Relaxed structures from a DFT study of these cases:
- a C vacancy with added 4 H near the interface of SiO2 on the polar faces of 4H-SiC
- a C vacancy near the interface of SiO2 on the polar faces of 4H-SiC

They can include metastable forms and reference structures, such as a clean host or a free molecule. Learned potentials proposed many of the starting structures, and made any amorphous part.

A periodic cell (C90H12O63Si120, charge +1, net moment 1 μB), relaxed in r2SCAN:
285
Lattice="11.0972 0 0 -0.4268 11.089 0 -0.8096 0.6209 25.9901" pbc="T T T"
C 4.064 4.632 0.484
C 4.929 1.631 0.622
C 3.174 7.619 0.604
C 10.854 0.102 0.734
C 7.964 1.034 0.705
C 1.887 2.376 0.731
C 7.036 3.886 0.747
C 0.974 5.297 0.703
C 6.163 6.859 0.672
C 8.282 9.017 0.676
C 2.319 10.552 0.728
C 10.016 3.045 0.758
C 9.188 6.062 0.788
C 0.187 8.281 0.777
C 5.305 9.809 0.756
Si 2.757 5.849 1.143
Si 3.625 2.895 1.202
Si 7.038 10.312 1.23
Si 1.462 0.653 1.344
Si 6.598 2.17 1.308
Si 5.742 5.128 1.261
Si 7.858 7.314 1.323
Si 4.881 8.077 1.301
Si 1.898 8.811 1.312
Si 9.988 9.491 1.346
Si 4.033 11.036 1.326
Si 0.607 3.574 1.351
Si 8.742 4.314 1.354
Si -0.222 6.579 1.41
Si 9.639 1.356 1.458
C 3.619 2.895 3.135
C 2.754 5.84 3.105
C 1.474 0.661 3.23
C 6.6 2.148 3.201
C 0.622 3.606 3.235
C 8.742 4.357 3.231
C 5.734 5.11 3.167
C 7.881 7.312 3.212
C 4.882 8.063 3.19
C 1.906 8.798 3.207
C 10.006 9.513 3.235
C 7.04 10.302 3.159
C 4.035 11.027 3.21
C 9.612 1.38 3.297
C -0.217 6.567 3.269
Si 6.174 0.419 3.808
Si 3.187 1.173 3.82
Si 8.313 2.633 3.834
Si 5.31 3.389 3.795
Si 2.342 4.125 3.791
Si 7.442 5.589 3.828
Si 4.452 6.334 3.799
Si 1.5 7.067 3.829
Si 6.594 8.559 3.8
Si 3.608 9.294 3.829
Si 0.223 1.892 3.882
Si 10.45 4.84 3.866
Si 9.586 7.798 3.866
Si 0.624 10.021 3.854
Si 8.733 10.742 3.857
C 6.174 0.409 5.706
C 3.189 1.168 5.73
C 8.323 2.635 5.713
C 5.311 3.387 5.7
C 2.343 4.127 5.709
C 7.446 5.589 5.731
C 4.458 6.335 5.716
C 1.495 7.068 5.733
C 6.59 8.546 5.71
C 3.608 9.286 5.726
C 8.73 10.75 5.749
C 0.223 1.897 5.765
C 10.449 4.847 5.753
C 9.587 7.803 5.757
C 0.626 10.026 5.759
Si 9.61 1.4 6.31
Si 6.602 2.154 6.255
Si 3.608 2.896 6.343
Si 5.734 5.107 6.348
Si 7.012 10.253 6.319
Si 4.033 11.003 6.332
Si 1.492 0.663 6.388
Si 0.647 3.63 6.366
Si 8.736 4.361 6.352
Si 2.765 5.841 6.37
Si -0.212 6.575 6.361
Si 7.871 7.319 6.352
Si 4.883 8.057 6.355
Si 1.909 8.79 6.374
Si 10.017 9.526 6.383
C 6.619 2.147 8.132
C 9.611 1.397 8.217
C 3.618 2.89 8.249
C 8.737 4.355 8.242
C 5.733 5.1 8.248
C -0.213 6.58 8.244
C 7.862 7.331 8.237
C 7.007 10.254 8.25
C 4.028 10.995 8.224
C 1.486 0.671 8.292
C 0.652 3.625 8.254
C 2.763 5.836 8.276
C 4.888 8.061 8.263
C 1.908 8.793 8.271
C 10.012 9.537 8.278
Si 7.897 0.895 8.515
Si 4.916 1.637 8.724
Si 7.007 3.857 8.842
Si 9.164 6.114 8.834
Si 1.922 2.402 8.93
Si 10.046 3.122 8.853
Si 4.035 4.604 8.926
Si 1.055 5.348 8.913
Si 6.163 6.827 8.897
Si 3.185 7.562 8.919
Si 0.199 8.298 8.903
Si 8.306 9.038 8.907
Si 5.287 9.785 8.917
Si 2.333 10.516 8.916
Si -0.65 11.258 8.914
H 7.565 1.406 10.104
H 5.191 1.559 10.167
C 10.043 3.104 10.721
C 7.001 3.844 10.712
C 9.154 6.126 10.689
C 1.896 2.424 10.843
C 4.022 4.626 10.84
C 1.043 5.353 10.827
C 6.157 6.831 10.8
C 3.179 7.575 10.831
C 0.172 8.297 10.796
C 8.275 9.066 10.805
C 5.288 9.803 10.833
C 2.297 10.493 10.809
C -0.678 11.288 10.812
C 7.858 0.967 11.08
Si 8.736 4.368 11.141
Si 1.475 0.679 11.43
Si 5.761 5.093 11.42
Si -0.267 6.57 11.413
Si 7.871 7.306 11.408
Si 1.87 8.787 11.439
Si 10.002 9.552 11.416
H 4.079 1.324 11.456
Si 9.631 1.459 11.531
Si 0.599 3.639 11.477
Si 2.75 5.857 11.478
Si 4.884 8.058 11.487
Si 6.983 10.267 11.492
H 5.141 2.493 11.592
Si 3.529 2.978 11.638
Si 3.952 10.905 11.614
Si 6.662 2.285 11.745
C 8.733 4.329 12.872
C 1.484 0.686 13.291
C 5.81 5.076 13.314
C -0.291 6.547 13.312
C 7.896 7.279 13.303
C 1.868 8.8 13.318
C 10.01 9.569 13.286
C 0.562 3.639 13.433
C 2.772 5.865 13.388
C 4.91 8.054 13.43
C 7.013 10.281 13.37
C 9.602 1.463 13.491
C 4.009 10.944 13.51
C 6.658 2.201 13.619
C 3.56 2.946 13.581
Si 7.64 5.449 13.839
Si 10.202 4.817 13.882
Si 1.41 7.081 13.928
Si 9.59 7.825 13.876
Si 0.614 10.053 13.917
Si 3.159 1.145 14.03
Si 0.242 1.886 14.036
Si 8.394 2.905 14.012
Si 4.541 6.304 13.962
Si 6.653 8.521 14
Si 8.73 10.779 13.975
Si 6.164 0.409 14.06
Si 5.338 3.438 14.09
Si 2.224 4.218 14.114
Si 3.541 9.195 14.102
C 8.766 4.466 15.205
H 1.245 7.149 15.373
O 9.53 7.952 15.506
O 4.757 6.196 15.595
O 6.977 8.551 15.628
O 0.651 10.226 15.563
O 8.722 10.513 15.602
O 2.952 1.014 15.655
O 0.444 1.683 15.691
O 5.495 3.684 15.706
O 1.931 4.523 15.714
O 3.291 8.899 15.701
O 5.609 11.427 15.667
Si 8.471 9.001 16.173
Si 1.519 0.549 16.274
H 8.765 4.537 16.289
Si 5.143 4.98 16.612
H 10.415 1.818 17.144
Si 6.214 0.716 17.215
Si 2.337 5.151 17.165
O 2.37 6.765 17.171
Si 3.052 8.239 17.18
O 7.442 1.759 17.323
O 3.828 4.616 17.473
O 6.224 5.356 17.741
O 8.719 8.947 17.74
O 4.878 1.441 17.788
O 4.525 8.159 17.829
O 1.623 0.43 17.872
O 10.007 1.553 17.979
O 6.075 10.389 17.959
O 2.089 9.135 18.118
Si 8.585 2.158 18.399
O 1.443 4.559 18.372
O 8.679 3.782 18.52
O 8.92 6.479 18.725
Si 5.547 9.045 18.703
Si 8.361 7.98 18.985
Si 1.453 10.343 18.989
O 6.751 8.053 19.118
Si 4.546 2.21 19.182
O 2.983 2.595 19.295
Si 5.864 5.047 19.337
O 5.479 3.483 19.432
Si 8.686 5.071 19.507
Si 1.863 3.679 19.686
O 0.029 10.02 19.659
O 8.136 1.453 19.785
H 4.814 5.917 19.855
O 4.781 9.529 20.025
O 0.524 2.957 20.242
O 7.226 5.216 20.196
O 2.462 10.694 20.227
O 4.953 1.156 20.33
O 9.028 8.584 20.312
O 9.813 4.858 20.636
Si 4.021 10.764 20.714
Si 10.069 9.699 20.837
O 2.422 4.64 20.895
Si 8.648 1.171 21.286
Si -0.527 3.594 21.314
O 9.235 10.995 21.326
O 9.49 2.486 21.741
O 1.046 6.707 21.742
O -0.233 9.043 22.087
O 7.333 0.928 22.216
Si 1.636 5.256 22.178
O 4.497 10.662 22.259
O 0.392 4.231 22.513
Si 0.19 7.645 22.746
Si 5.614 11.521 23.076
O 9.96 6.801 23.183
O 2.52 5.532 23.507
O 5.228 1.579 23.839
O 1.135 7.913 24.042
O 8.83 4.462 24.08
O 4.087 3.701 24.197
O 3.938 8.172 24.246
O 6.682 8.241 24.249
O 2.617 1.578 24.341
O 9.78 2.032 24.3
O 5.085 5.981 24.292
O 2.394 10.109 24.311
O 8.71 10.371 24.307
O 6.159 10.651 24.314
O 0.001 11.225 24.305
Si 9.591 5.878 24.447
Si 3.676 5.18 24.585
Si 4.064 2.207 24.729
Si 2.443 8.554 24.741
Si 5.326 7.508 24.79
Si 7.321 9.662 24.811
Si 1.5 11.31 24.872
Si 9.636 11.62 24.857
Si 8.805 3.12 25.017
O 7.456 2.133 25.3
O -0.094 5.659 25.265
O 8.555 6.771 25.332
H 0.995 3.009 25.625
H 6.258 4.499 25.642
H -0.643 8.852 25.672
H 4.46 10.437 25.653

A periodic cell (C90H12O63Si120, charge -1, net moment 1 μB), relaxed in r2SCAN:
285
Lattice="11.0972 0 0 -0.4268 11.089 0 -0.8096 0.6209 25.9901" pbc="T T T"
C 4.065 4.638 0.485
C 4.933 1.638 0.626
C 3.175 7.631 0.61
C 10.854 0.11 0.74
C 7.966 1.045 0.716
C 1.89 2.385 0.733
C 0.977 5.303 0.712
C 6.166 6.865 0.677
C 8.283 9.027 0.683
C 2.319 10.564 0.738
C 10.015 3.056 0.761
C 7.034 3.894 0.757
C 9.186 6.069 0.798
C 0.185 8.291 0.785
C 5.308 9.817 0.764
Si 3.628 2.903 1.213
Si 2.762 5.857 1.157
Si 6.597 2.178 1.328
Si 5.739 5.136 1.279
Si 7.857 7.324 1.338
Si 4.885 8.084 1.318
Si 1.897 8.821 1.324
Si 7.04 10.321 1.257
Si 4.037 11.045 1.341
Si 1.458 0.668 1.36
Si 0.608 3.576 1.365
Si 8.74 4.32 1.369
Si -0.222 6.588 1.421
Si 9.985 9.502 1.363
Si 9.643 1.364 1.476
C 3.62 2.899 3.141
C 2.755 5.845 3.107
C 1.471 0.666 3.239
C 6.599 2.15 3.211
C 0.619 3.608 3.241
C 8.74 4.357 3.241
C 5.733 5.113 3.176
C 7.879 7.317 3.221
C 4.884 8.07 3.199
C 1.907 8.803 3.211
C 10.004 9.522 3.245
C 7.04 10.306 3.174
C 4.039 11.034 3.217
C 9.607 1.386 3.31
C -0.22 6.573 3.272
Si 6.179 0.423 3.833
Si 3.186 1.173 3.831
Si 5.315 3.386 3.814
Si 2.337 4.129 3.794
Si 7.442 5.59 3.841
Si 4.452 6.339 3.803
Si 1.499 7.069 3.835
Si 6.594 8.57 3.821
Si 3.61 9.3 3.839
Si 0.214 1.893 3.895
Si 8.307 2.63 3.863
Si 10.45 4.843 3.874
Si 9.586 7.803 3.876
Si 0.625 10.024 3.865
Si 8.728 10.752 3.881
C 6.177 0.406 5.726
C 3.187 1.162 5.732
C 8.316 2.628 5.739
C 5.318 3.373 5.714
C 2.338 4.126 5.702
C 7.446 5.588 5.736
C 4.459 6.33 5.716
C 1.495 7.066 5.734
C 6.595 8.555 5.727
C 3.609 9.281 5.729
C 0.21 1.888 5.779
C 10.446 4.844 5.756
C 9.588 7.801 5.761
C 0.626 10.022 5.763
C 8.729 10.748 5.768
Si 6.61 2.136 6.325
Si 3.604 2.897 6.331
Si 4.037 11 6.34
Si 1.491 0.661 6.392
Si 9.588 1.39 6.374
Si 0.643 3.624 6.367
Si 8.732 4.355 6.362
Si 5.735 5.098 6.351
Si 2.764 5.838 6.368
Si -0.213 6.572 6.363
Si 7.869 7.319 6.357
Si 4.889 8.055 6.359
Si 1.911 8.79 6.377
Si 10.016 9.525 6.391
Si 7.019 10.272 6.385
C 6.616 2.133 8.197
C 3.598 2.905 8.22
C 8.736 4.355 8.245
C 5.731 5.103 8.246
C -0.211 6.582 8.245
C 7.865 7.33 8.24
C 4.035 10.995 8.228
C 1.49 0.671 8.293
C 9.586 1.392 8.253
C 0.65 3.628 8.252
C 2.762 5.84 8.272
C 4.89 8.06 8.261
C 1.912 8.795 8.275
C 10.016 9.537 8.281
C 7.017 10.281 8.287
Si 4.89 1.655 8.698
Si 10.046 3.109 8.849
Si 7 3.849 8.836
Si 9.165 6.111 8.829
Si 7.88 0.923 8.912
Si 1.92 2.407 8.92
Si 4.032 4.604 8.915
Si 1.055 5.348 8.906
Si 6.166 6.826 8.891
Si 3.191 7.563 8.913
Si 0.202 8.302 8.899
Si 8.3 9.047 8.905
Si 5.308 9.784 8.917
Si 2.344 10.52 8.91
Si -0.654 11.269 8.909
H 4.881 1.697 10.148
C 10.056 3.103 10.716
C 6.998 3.836 10.699
C 9.163 6.12 10.685
C 7.905 0.933 10.833
C 1.909 2.431 10.837
C 4.021 4.622 10.832
C 1.048 5.352 10.822
C 6.169 6.819 10.795
C 3.19 7.569 10.827
C 0.193 8.298 10.795
C 8.299 9.048 10.805
C 5.305 9.769 10.831
C 2.338 10.511 10.809
C -0.649 11.277 10.807
Si 8.739 4.355 11.121
Si 1.491 0.683 11.418
Si 5.768 5.08 11.402
Si -0.258 6.567 11.403
Si 7.882 7.3 11.397
Si 1.895 8.794 11.427
Si 10.018 9.548 11.404
Si 7.022 10.283 11.446
H 5.608 0.976 11.536
Si 9.612 1.43 11.459
Si 0.603 3.632 11.463
Si 2.757 5.852 11.465
Si 4.902 8.045 11.472
H 3.942 1.38 11.569
Si 6.695 2.182 11.595
H 5.121 2.621 11.583
Si 3.544 2.969 11.646
Si 4.01 10.921 11.612
C 8.743 4.33 12.853
C 1.498 0.679 13.285
C 5.819 5.067 13.297
C -0.282 6.539 13.309
C 7.904 7.269 13.299
C 1.881 8.794 13.312
C 10.023 9.56 13.28
C 7.025 10.277 13.343
C 9.602 1.452 13.448
C 0.568 3.631 13.427
C 2.778 5.858 13.382
C 4.919 8.043 13.425
C 6.675 2.178 13.519
C 4.02 10.934 13.516
C 3.563 2.948 13.592
Si 7.645 5.437 13.821
Si 10.206 4.804 13.867
Si 4.55 6.29 13.941
Si 1.42 7.074 13.914
Si 9.599 7.817 13.862
Si 0.625 10.046 13.902
Si 8.736 10.779 13.943
Si 6.184 0.409 14.024
Si 3.17 1.141 14.021
Si 0.238 1.876 14.003
Si 8.393 2.885 13.955
Si 5.364 3.414 14.032
Si 6.662 8.521 13.974
Si 2.229 4.211 14.102
Si 3.554 9.189 14.086
C 8.76 4.433 15.182
H 1.262 7.147 15.363
O 9.537 7.949 15.498
O 6.069 0.375 15.643
O 4.765 6.164 15.581
O 6.983 8.561 15.614
O 0.664 10.211 15.555
O 8.734 10.518 15.581
O 2.953 1.016 15.653
O 0.428 1.662 15.673
O 5.538 3.646 15.664
O 1.93 4.517 15.71
O 3.307 8.9 15.696
Si 8.48 9.007 16.146
Si 1.517 0.542 16.251
H 8.755 4.494 16.267
Si 5.166 4.933 16.567
H 10.396 1.773 17.096
Si 2.367 5.135 17.146
Si 6.221 0.735 17.189
O 2.41 6.749 17.174
Si 3.067 8.233 17.162
O 7.444 1.778 17.335
O 3.852 4.569 17.439
O 6.24 5.32 17.709
O 8.731 8.956 17.719
O 4.883 1.456 17.771
O 4.538 8.165 17.822
O 6.073 10.407 17.942
O 1.2 11.507 17.855
O 10.017 1.557 17.961
O 2.097 9.117 18.111
Si 8.601 2.161 18.395
O 1.475 4.565 18.37
O 8.7 3.784 18.531
O 8.934 6.486 18.721
Si 5.56 9.058 18.683
Si 8.376 7.992 18.962
Si 1.466 10.337 18.97
O 6.765 8.064 19.096
Si 4.552 2.211 19.17
O 2.987 2.59 19.307
Si 5.868 5.045 19.302
O 5.479 3.485 19.441
Si 8.691 5.08 19.504
Si 1.874 3.687 19.686
O 0.047 10.02 19.66
O 8.159 1.454 19.783
H 4.817 5.926 19.801
O 4.805 9.531 20.017
O 0.523 2.976 20.233
O 7.223 5.229 20.173
O 2.481 10.69 20.205
O 4.969 1.152 20.309
O 9.037 8.595 20.293
O 9.806 4.87 20.647
Si 4.038 10.763 20.702
Si 10.082 9.7 20.833
O 2.431 4.642 20.9
Si 8.658 1.172 21.289
Si -0.524 3.605 21.316
O 9.248 10.997 21.322
O 9.501 2.488 21.736
O 1.047 6.703 21.745
O -0.228 9.036 22.08
O 7.336 0.932 22.206
Si 1.646 5.257 22.187
O 4.509 10.667 22.247
O 0.402 4.23 22.511
Si 0.196 7.643 22.757
Si 5.617 11.529 23.079
O 9.963 6.804 23.189
O 2.529 5.531 23.51
O 5.219 1.587 23.822
O 1.149 7.92 24.038
O 8.842 4.463 24.073
O 4.098 3.708 24.195
O 6.678 8.256 24.249
O 2.62 1.586 24.342
O 9.769 2.035 24.301
O 5.083 5.996 24.286
O 3.94 8.188 24.251
O 2.386 10.12 24.311
O 8.707 10.381 24.305
O 6.162 10.661 24.31
O 0.001 11.239 24.309
Si 9.59 5.882 24.461
Si 3.683 5.184 24.602
Si 4.067 2.216 24.741
Si 5.326 7.518 24.804
Si 2.448 8.569 24.758
Si 7.322 9.672 24.826
Si 1.499 11.323 24.889
Si 9.635 11.627 24.873
Si 8.801 3.128 25.03
O 7.447 2.149 25.301
O -0.091 5.676 25.267
O 8.544 6.768 25.335
H 0.997 3.018 25.629
H 6.258 4.503 25.653
H -0.648 8.865 25.68
H 4.465 10.447 25.662

A periodic cell (C90H12O63Si120, charge +2), relaxed in r2SCAN:
285
Lattice="11.0972 0 0 -0.4268 11.089 0 -0.8096 0.6209 25.9901" pbc="T T T"
C 4.074 4.631 0.484
C 4.938 1.631 0.619
C 3.184 7.622 0.6
C 10.861 0.103 0.734
C 7.973 1.031 0.704
C 1.894 2.377 0.727
C 7.045 3.883 0.745
C 0.981 5.296 0.697
C 6.172 6.859 0.67
C 8.291 9.018 0.676
C 2.328 10.554 0.726
C 10.021 3.043 0.755
C 9.194 6.06 0.788
C 0.194 8.283 0.777
C 5.315 9.81 0.754
Si 2.764 5.852 1.127
Si 3.635 2.894 1.193
Si 7.047 10.312 1.23
Si 1.468 0.654 1.338
Si 6.607 2.167 1.303
Si 0.611 3.572 1.341
Si 5.752 5.127 1.252
Si 7.866 7.316 1.319
Si 4.891 8.08 1.294
Si 1.907 8.814 1.304
Si 9.995 9.492 1.345
Si 4.044 11.036 1.32
Si 8.75 4.311 1.351
Si -0.215 6.58 1.402
Si 9.646 1.355 1.458
C 3.628 2.894 3.13
C 2.759 5.845 3.094
C 1.478 0.662 3.228
C 6.611 2.144 3.199
C 0.624 3.603 3.229
C 8.749 4.353 3.232
C 5.744 5.109 3.163
C 7.889 7.315 3.211
C 4.893 8.067 3.188
C 1.915 8.803 3.204
C 10.014 9.516 3.238
C 7.05 10.303 3.162
C 4.048 11.027 3.208
C 9.618 1.379 3.301
C -0.212 6.568 3.266
Si 6.187 0.419 3.812
Si 3.193 1.167 3.801
Si 8.32 2.628 3.842
Si 5.326 3.381 3.781
Si 2.341 4.127 3.76
Si 7.457 5.591 3.811
Si 4.461 6.338 3.774
Si 1.503 7.075 3.809
Si 6.605 8.566 3.803
Si 3.618 9.297 3.822
Si 0.631 10.023 3.849
Si 0.224 1.89 3.885
Si 10.456 4.84 3.858
Si 9.593 7.801 3.86
Si 8.739 10.745 3.866
C 6.189 0.408 5.715
C 3.195 1.157 5.714
C 8.328 2.631 5.729
C 5.33 3.375 5.694
C 2.338 4.136 5.678
C 7.467 5.594 5.718
C 4.467 6.339 5.699
C 1.493 7.085 5.723
C 6.603 8.559 5.719
C 3.62 9.289 5.729
C 0.219 1.894 5.774
C 10.453 4.849 5.754
C 9.596 7.806 5.757
C 0.635 10.03 5.762
C 8.739 10.751 5.761
Si 6.626 2.132 6.298
Si 3.603 2.89 6.255
Si 8.742 4.354 6.348
Si 5.762 5.108 6.278
Si 2.756 5.858 6.298
Si 7.879 7.326 6.343
Si 4.9 8.063 6.343
Si 4.055 11.007 6.325
Si 1.496 0.667 6.38
Si 9.599 1.39 6.359
Si 0.645 3.627 6.352
Si -0.212 6.578 6.353
Si 1.921 8.804 6.37
Si 10.024 9.53 6.38
Si 7.032 10.272 6.368
C 9.601 1.387 8.247
C 6.632 2.123 8.18
C 3.593 2.903 8.161
C 8.734 4.351 8.247
C 5.762 5.109 8.209
C 2.748 5.864 8.247
C -0.203 6.583 8.244
C 7.872 7.324 8.234
C 4.054 11.009 8.235
C 1.507 0.679 8.296
C 0.652 3.63 8.251
C 4.9 8.058 8.26
C 1.927 8.806 8.282
C 10.028 9.535 8.278
C 7.031 10.272 8.281
Si 4.043 4.637 8.518
Si 4.908 1.675 8.681
Si 10.045 3.101 8.845
Si 7.005 3.824 8.824
Si 9.17 6.107 8.825
Si 7.903 0.906 8.892
Si 1.913 2.415 8.92
Si 1.044 5.343 8.906
Si 6.179 6.832 8.888
Si 3.204 7.579 8.915
Si 0.213 8.305 8.898
Si 8.315 9.037 8.899
Si 5.327 9.782 8.907
Si 2.366 10.537 8.908
Si -0.64 11.262 8.905
H 4.851 1.881 10.118
H 3.937 3.974 10.126
C 10.035 3.085 10.716
C 6.937 3.76 10.702
C 9.159 6.093 10.682
C 7.954 0.878 10.823
C 1.044 5.341 10.825
C 6.168 6.77 10.797
C 3.202 7.543 10.834
C 0.216 8.299 10.796
C 8.315 9.014 10.802
C 5.339 9.738 10.831
C 2.405 10.567 10.819
C -0.625 11.257 10.808
C 1.865 2.436 10.863
Si 8.724 4.33 11.124
C 4.02 4.529 11.085
Si 1.495 0.677 11.443
H 5.609 1.024 11.442
Si -0.26 6.565 11.414
Si 7.888 7.273 11.407
Si 1.916 8.796 11.446
Si 10.029 9.531 11.413
Si 9.644 1.404 11.472
Si 0.559 3.636 11.481
Si 5.795 5.042 11.469
Si 2.714 5.852 11.52
Si 4.913 8.007 11.491
Si 7.058 10.239 11.461
Si 6.806 2.097 11.587
Si 4.072 10.84 11.629
H 4.176 1.742 11.65
Si 3.362 2.937 11.859
C 8.717 4.325 12.852
C 1.492 0.676 13.302
C 5.813 5.065 13.334
C -0.291 6.535 13.316
C 7.897 7.257 13.303
C 1.881 8.801 13.317
C 10.018 9.551 13.28
C 7.026 10.266 13.348
C 0.545 3.63 13.44
C 2.759 5.86 13.421
C 4.917 8.037 13.433
C 9.593 1.442 13.457
C 6.623 2.163 13.472
C 4.028 10.956 13.493
C 3.509 2.95 13.734
Si 7.636 5.434 13.849
Si 10.185 4.8 13.877
Si 1.402 7.088 13.946
Si 9.589 7.813 13.878
Si 0.609 10.041 13.923
Si 6.188 0.395 14.043
Si 0.231 1.871 14.035
Si 8.379 2.881 13.953
Si 4.542 6.291 13.982
Si 6.664 8.51 13.996
Si 8.736 10.763 13.964
Si 3.15 1.116 14.089
Si 5.346 3.418 14.08
Si 3.55 9.181 14.101
Si 2.172 4.233 14.19
C 8.737 4.422 15.186
H 1.232 7.19 15.39
O 9.526 7.941 15.504
O 6.061 0.404 15.644
O 4.769 6.157 15.601
O 6.981 8.553 15.621
O 0.618 10.197 15.566
O 8.727 10.506 15.589
O 2.953 0.914 15.695
O 0.453 1.667 15.683
O 5.575 3.645 15.688
O 3.305 8.904 15.694
O 1.812 4.569 15.755
Si 8.477 8.999 16.177
Si 1.491 0.51 16.297
H 8.731 4.466 16.272
Si 5.155 4.925 16.604
Si 6.229 0.739 17.212
H 10.441 1.878 17.176
Si 2.331 5.154 17.192
O 2.413 6.764 17.173
Si 3.072 8.247 17.185
O 7.46 1.774 17.324
O 3.808 4.533 17.397
O 6.209 5.329 17.742
O 8.733 8.949 17.74
O 4.891 1.458 17.785
O 4.549 8.171 17.811
O 6.085 10.397 17.923
O 1.163 11.502 17.89
O 10.021 1.565 17.986
O 2.1 9.14 18.108
Si 8.597 2.167 18.411
O 1.463 4.589 18.423
O 8.686 3.791 18.524
O 8.926 6.482 18.726
Si 5.565 9.06 18.691
Si 8.371 7.984 18.989
Si 1.452 10.329 19.005
O 6.761 8.061 19.103
Si 4.543 2.21 19.188
O 2.976 2.586 19.297
Si 5.862 5.048 19.347
O 5.463 3.489 19.45
Si 8.691 5.078 19.516
Si 1.871 3.676 19.719
O 0.033 9.989 19.668
O 8.142 1.451 19.786
H 4.807 5.927 19.842
O 4.794 9.542 20.006
O 7.226 5.225 20.195
O 2.466 10.682 20.233
O 4.953 1.153 20.328
O 0.523 2.96 20.257
O 9.023 8.586 20.322
O 9.812 4.863 20.647
Si 4.027 10.76 20.716
O 2.441 4.62 20.932
Si 10.07 9.693 20.851
Si 8.654 1.17 21.29
Si -0.53 3.599 21.329
O 9.248 11 21.327
O 9.485 2.49 21.746
O 1.054 6.701 21.749
O -0.231 9.04 22.099
O 7.338 0.92 22.214
Si 1.639 5.252 22.199
O 4.507 10.651 22.257
O 0.39 4.233 22.528
Si 0.196 7.641 22.752
Si 5.62 11.513 23.076
O 9.964 6.798 23.183
O 2.519 5.534 23.528
O 5.232 1.573 23.833
O 1.141 7.913 24.047
O 8.829 4.459 24.078
O 4.101 3.701 24.195
O 3.947 8.174 24.244
O 6.693 8.24 24.248
O 2.621 1.583 24.34
O 9.787 2.031 24.298
O 5.095 5.981 24.292
O 2.404 10.112 24.307
O 8.718 10.37 24.306
O 6.165 10.649 24.317
O 0.008 11.223 24.305
Si 9.592 5.874 24.444
Si 3.688 5.179 24.586
Si 4.072 2.207 24.722
Si 2.453 8.556 24.735
Si 5.336 7.509 24.785
Si 7.33 9.661 24.809
Si 1.508 11.312 24.867
Si 9.643 11.619 24.854
Si 8.808 3.117 25.013
O 7.462 2.128 25.299
O -0.092 5.653 25.263
O 8.559 6.767 25.333
H 1.002 3.008 25.621
H 6.269 4.496 25.639
H -0.637 8.856 25.672
H 4.474 10.439 25.651
